With HSE06-D3(BJ) on r2SCAN+rVV10 geometries, we obtain for a heterobilayer of PtSSe over PtSe₂, stacked AbC BaC, with atomic planes Se, Pt, S from the bottom up in the upper layer (stacking sequence read from the bottom up, capital letters denote anions, lattice-matched by strain) (remark: not checked against measurements) an out-of-plane potential difference (top minus bottom, in vacuum) of -830.1 mV.
With optB86b-vdW, we obtain for a bilayer of ZrSSe (Se-Zr-S from the bottom) on SnSe2 in AbC CbA stacking (sites lettered from the bottom, anions in capitals, strained to a common lattice) (remark: not checked against measurements) an out-of-plane potential difference (top minus bottom, in vacuum) of -25.4 mV.
Calculations on a parallel bilayer of CdCl2 on GaSe midway between AbbA BcA and AbbA CaB stacking (stacking sequence read from the bottom up, capital letters denote anions, lattice-matched by strain) with optB86b-vdW (remark: not checked against measurements) yield an out-of-plane potential difference (top minus bottom, in vacuum) of 39.7 mV.
With HSE06-D3(BJ) on r2SCAN+rVV10 geometries, we obtain for a PtSSe monolayer on a GaS monolayer in AbbA CbA stacking, with PtSSe ordered Se-Pt-S from the bottom (stacking sequence read from the bottom up, capital letters denote anions, lattice-matched by strain) (remark: not checked against measurements) an out-of-plane potential difference (top minus bottom, in vacuum) of -873.4 mV.
With HSE06-D3(BJ) on r2SCAN+rVV10 geometries, we obtain for a bilayer of MoSiGeN4 (N-Si-N-Mo-N-Ge-N from the bottom) on WSi2N4 in AbBcBbA AcCbCcA stacking (stacking sequence read from the bottom up, capital letters denote anions, lattice-matched by strain) (remark: not checked against measurements) an out-of-plane potential difference (top minus bottom, in vacuum) of -582.3 mV.
With HSE06-D3(BJ) on r2SCAN+rVV10 geometries, we obtain for a bilayer of GaSe-type Ga2SeTe (Se-Ga-Ga-Te from the bottom) on SnSe2 in AbC CaaC stacking (stacking sequence read from the bottom up, capital letters denote anions, lattice-matched by strain) (remark: not checked against measurements) an out-of-plane potential difference (top minus bottom, in vacuum) of 356.8 mV.
With rev-vdW-DF2, we obtain for a bilayer of GaSe-type Ga2SeTe (Se-Ga-Ga-Te from the bottom) in AbbA BaaB stacking (bottom-up stacking notation, uppercase anions) (remark: not checked against measurements) an out-of-plane potential difference (top minus bottom, in vacuum) of 675.1 mV, a frequency of the shearing vibration between rigid layers of 11.8 cm-1 and a layer-breathing mode (LBM) frequency for rigid layers of 23.5 cm-1.
Calculations on a P-stacked heterobilayer of GaSe-structured AlSe over HfSe₂ with the AbC BccB stacking sequence (stacking sequence read from the bottom up, capital letters denote anions, lattice-matched by strain) with optB86b-vdW (remark: not checked against measurements) yield an out-of-plane potential difference (top minus bottom, in vacuum) of 31.1 mV, a frequency of the shearing vibration between rigid layers of 11.4 cm-1 and a layer-breathing mode (LBM) frequency for rigid layers of 28.9 cm-1.
With optB86b-vdW, we obtain for a bilayer of SnSSe (Se-Sn-S from the bottom) on GaSe in AbbA BaC stacking (sites lettered from the bottom, anions in capitals, strained to a common lattice) (remark: not checked against measurements) an out-of-plane potential difference (top minus bottom, in vacuum) of -424.7 mV, a frequency of the shearing vibration between rigid layers of 14.4 cm-1 and a layer-breathing mode (LBM) frequency for rigid layers of 27.4 cm-1.
Calculations on a bilayer of PtSSe (S-Pt-Se from the bottom) on SnS2 in AbC CbA stacking (sites lettered from the bottom, anions in capitals, strained to a common lattice) with HSE06-D3(BJ) on r2SCAN+rVV10 geometries (remark: not checked against measurements) yield an out-of-plane potential difference (top minus bottom, in vacuum) of 730.7 mV.
With optB86b-vdW, we obtain for a bilayer of GaSe-type GaInS2 (S-In-Ga-S from the bottom) on GaSe in AbbA CbbC stacking (stacking sequence read from the bottom up, capital letters denote anions, lattice-matched by strain) (remark: not checked against measurements) an out-of-plane potential difference (top minus bottom, in vacuum) of 253.8 mV, a frequency of the shearing vibration between rigid layers of 14.5 cm-1 and a layer-breathing mode (LBM) frequency for rigid layers of 25.7 cm-1.
With HSE06-D3(BJ) on r2SCAN+rVV10 geometries, we obtain for a bilayer of GaSe-type GaInS2 (S-Ga-In-S from the bottom) in AbbA AccA stacking (bottom-up stacking notation, uppercase anions) (remark: not checked against measurements) an out-of-plane potential difference (top minus bottom, in vacuum) of -810.3 mV.